DFT results

Task: estimate the DFT (r2SCAN) result for a (100)-oriented surface of Cs₄IrO₅ (I4, No. 79).
Answer: ionization potential 1.00 eV

Task: estimate the Boltzmann equation in r²SCAN result for α-ScO(OH) (Pnma).
Answer: share of the lattice thermal conductivity that is tunnelling between modes at 300 K by the Boltzmann equation in r2SCAN 2.00 %, ratio of the best direction's lattice thermal conductivity to the worst's at 300 K by the Boltzmann equation in r2SCAN 2.41, lattice thermal conductivity in its worst direction at 300 K by the Boltzmann equation in r2SCAN 10.91 W/(m K), mean width of the phonons, as a share of their frequency, at 300 K by the Boltzmann equation in r2SCAN 1.40 %, mean lattice thermal conductivity at 300 K by the Boltzmann equation in r2SCAN 16.28 W/(m K) and mean lattice thermal conductivity in r2SCAN at 300 K in grains of 20 nm 6.3 W/(m K)

Task: estimate the DFT (r2SCAN) result for beta-Li3PO4 (Pmn21).
Answer: density 2.50 g/cm³, energy above competing phases -152 meV/atom and cohesive energy 5.01 eV/atom
Experiment gives it a density of 2.478 g/cm³ (lithiophosphate).

Task: estimate the DFT (r2SCAN) result for ZrIrGe (Pnma).
Answer: root-mean-square Fermi velocity 3.06 10⁵ m/s, plasma frequency along a 2.54 eV, plasma frequency along b 2.69 eV and plasma frequency along c 3.39 eV

Task: estimate the r²SCANh result for Ca₃O₇Pb₂ (Cmc2₁, No. 36).
Answer: electronic permittivity 4.42, lowest optical vibration at Γ 64 cm⁻¹ and highest vibration at Γ, with the longitudinal shift 627 cm⁻¹

Q: What does PBEsol, at 300 K with vibrations give for chalcopyrite AlCuTe₂?
A: The volume at 300 K with vibrations by PBEsol is 27.05 Å³ per atom.

Task: estimate the Eliashberg theory (on r²SCAN's linear response, with PBEsol's spin-orbit correction) result for Sb₄Sc₅Te (Immm, No. 71).
Answer: Sommerfeld coefficient γ in r2SCAN, with any correction for spin-orbit coupling 7.04 mJ/(mol K²), superconducting temperature by anisotropic Eliashberg theory in r2SCAN, with any correction for spin-orbit coupling 0.0 K, electron-phonon coupling λ in r2SCAN, with any correction for spin-orbit coupling 0.14, superconducting temperature by isotropic Eliashberg theory in r2SCAN, with any correction for spin-orbit coupling 0.0 K, product of λ and the phonons' mean square energy 65.5 meV² and logarithmic mean energy of the phonons that couple in r2SCAN, with any correction for spin-orbit coupling 18.7 meV

Task: estimate the r²SCAN+U result for LiLa2NbO6 (P21/c).
Answer: share of the heat-carrying phonons' scattering that is by four-phonon collisions at 300 K by the Boltzmann equation in r2SCAN+U 8.5 %

Q: What does r²SCANh give for ordered Zr₀.₇₅Ti₀.₂₅O₂ (P1, No. 1)?
A: The static dielectric constant is 22.2.

Q: What does DFT (r2SCAN) give for Hf₃N₄Sc (Pm-3m, No. 221)?
A: The volume is 11.5 Å³/atom.

Q: What does r²SCAN, quasi-harmonic to first order give for O₃SiV (C2/c, No. 15)?
A: The mean linear thermal expansion at 300 K by r2SCAN is 5.5 10⁻⁶/K, the mean linear thermal expansion from 300 to 1000 K by r2SCAN is 6.9 10⁻⁶/K, the mean Grüneisen parameter at 300 K by r2SCAN is 0.89 and the thermal pressure coefficient at 300 K by r2SCAN is 2.33 MPa/K.

Task: estimate the AMSET without the carriers' screening of phonons (r²SCAN's bands fitted to HSE06's, with spin-orbit coupling) result for Ba₃O₄Zn (R-3c, No. 167) (temperature: 900, bands: hse06, carriers: holes, doping: 19).
Answer: mobility of holes at 900 K by AMSET 0.0 cm²/(V s), mobility of holes at 900 K by AMSET along the second-best axis 1 cm²/(V s), share of polar phonons in the pure crystal's scattering of holes at 900 K 98 %, rate at which polar phonons scatter holes in the pure crystal at 900 K 1573.7 per ps, mobility with 10¹⁹ holes per cm³ at 900 K by AMSET 0.0 cm²/(V s) and conductivity with 10¹⁹ holes per cm³ at 900 K by AMSET 1 S/cm

Task: estimate the hybrid DFT (HSE06) result for InSbTe₂ (R3m, No. 160).
Answer: calculated least direct gap 0.53 eV

Task: estimate the DFT (r2SCAN) result for CaCu₂O₂ (P4₁2₁2, No. 92).
Answer: calculated band gap 1.98 eV

Q: What does hybrid DFT (HSE06) give for Cl₆ZnZr (P-31c, No. 163)?
A: The calculated least direct gap is 4.64 eV.

Task: estimate the hybrid DFT (HSE06) result for Cu₃S₃Sc (R-3, No. 148).
Answer: electronic permittivity 8.22, lowest optical vibration at Γ 76 cm⁻¹ and highest vibration at Γ, with the longitudinal shift 348 cm⁻¹